- cubic RbCdF3 (Pm-3m): PBEsol+D3(BJ) median optical transition energy E_med 13.27 eV